Calculated properties

PBEsol run on MoSi2 [I4/mmm], randomly placed interstitial O atoms, 12.2 per 100 lattice sites (remark: a cell changed shape, which a film might not allow; not fully relaxed) finished: closest O···O contact = 2.24 Å, shortest O–Mo distance = 2.01 Å, shortest O–Si distance = 1.65 Å, closest Mo···Mo contact = 2.84 Å, shortest Mo–Si distance = 2.39 Å, closest Si···Si contact = 2.32 Å
PBEsol run on RP Sr5Ti4O13, (001) film at +3% biaxial strain, space group Cmc21, the ideal Ruddlesden-Popper cell's axes a ≤ b, single domain at 0 K and fixed strain (remark: the same calculation in r2SCAN+rVV10 missed its lab check; the cell is polar, so this may be a frozen ferroelectric's response) finished: relative permittivity normal to the film between −1 and +1 MV/cm = 31.2, through-thickness polarization induced by a 1 MV/cm field = 2.67 μC/cm2, energy-storage density W at 1 MV/cm normal to the film = 1.34 J/cm³